Simulation summary

## α-aluminum(III) oxide, Y–Zr defect pair (Y(Al)–Zr(Al)), charge -1, spin 1, about C1 symmetry, nucleus: Al with 6 O at 1.74 to 2.04 Å, 3.31 Å from the atom with the most spin
r2SCAN on HSE06 geometries results
²⁷Al CQ: -10.5 MHz
atomic spin population (Voronoi partitioning): 0.005 electrons

## aluminium nitride, Be–Hf defect pair (Be(Al)–Hf(Al)), charge -1, spin 1/2, about C1 symmetry, nucleus: Al with 4 N at 1.87 to 1.92 Å, 2.97 Å from the atom with the most spin
hybrid DFT (HSE06) results
²⁷Al CQ: 2.78 MHz
asymmetry parameter of the electric-field-gradient (EFG) tensor: 0.63
atomic spin population (Voronoi partitioning): 0.095 electrons
atomic s spin population ρs (PAW sphere): 0.001 electrons
spin-up minus spin-down p occupation in the atom's PAW sphere: 0.010 electrons
Nd↑ − Nd↓ in the atom's PAW sphere: 0.010 electrons